(110)-oriented MoPd8 surface [I4/mmm, tetragonal], thickness t = 17.4 Å
functional: MGGAC
workfunction: 4.83 eV

(110)-oriented Ca2PdIn surface [P4/mmm, tetragonal], thickness t = 7.4 Å
functional: r2SCAN
workfunction: 3.18 eV

MnAgZn [P4/nmm], (110) surface, 5.9 Å film
functional: r2SCAN
workfunction: 4.54 eV

(11-20)-oriented TaAs surface [P63/mmc, hexagonal], thickness t = 10.0 Å
functional: r2SCAN+D3(BJ)-ATM
workfunction: 4.41 eV

TaGeSb, film, in (100) orientation,, approximately 7 Å thick, indexed in the unit cell of the ordered structure
functional: HSE06
workfunction: 4.43 eV

Pt7ZnSi2 [I4/mmm], (100) surface, 7.9 Å film
functional: optPBE-vdW
workfunction: 5.28 eV

(100)-oriented PdZrSb2 surface [P4/nmm, tetragonal], thickness t = 8.5 Å
functional: vdW-DF3-opt2
workfunction: 4.60 eV

(100)-oriented ordered PtGe0.5Sn0.5 surface [Pmmn, orthorhombic], thickness t = 6.0 Å
functional: LDA
workfunction: 4.91 eV

(100)-oriented Mg4PdAl surface [I422, tetragonal], thickness t = 16.8 Å
functional: LDA
workfunction: 3.69 eV

(110)-oriented TaFeRhZn surface [F-43m, cubic], thickness t = 10.6 Å
functional: vdW-DF
workfunction: 4.47 eV

(110)-oriented Y2RhPd surface [Fm-3m, cubic], thickness t = 4.8 Å
functional: HSE06
remark: doubtful
workfunction: 3.03 eV

Ir2Co2NiAl5, film, in (110) orientation,, t_film ≈ 8 Å, surface ∥ parent {101}_tet, Si replacing the outermost Al
functional: vdW-DF3-opt2
workfunction: 4.84 eV